Simulation summary

BaHo$_2$PdO$_5$ (space group #127) was studied in r2SCAN shifted to the HSE06 gap, where its real part of the refractive index at 589 nm with the electric field perpendicular to c equals 2.16 and its n (E ∥ c, λ = 589 nm) equals 2.27. Within r2SCAN shifted to the HSE06 gap, Li$_4$PdHfO$_6$ (space group #5) is found to have an index of refraction at 589 nm for light polarized perpendicular to the ab-plane of 2.18, a refractive index for 589 nm light polarised parallel to the a-axis of 2.30 and a refractive index along the b axis at 589 nm of 2.31. Within r2SCAN shifted to the HSE06 gap, BaY$_2$GeN$_4$ (space group #63) is found to have a refractive index for 589 nm light polarised parallel to the a-axis of 2.66, a refractive index along the b axis at 589 nm of 2.67 and a n (E ∥ c, λ = 589 nm) of 2.56. Within r2SCAN+U shifted to the HSE06 gap, FeV5(PO4)6 (space group P1) is found to have a refractive index at 589 nm for light polarized at 57° to a of 0.68, a refractive index at 589 nm in a direction 57° from the b axis of 1.79 and a refractive index at 589 nm for light polarized at 33° to a of 1.92.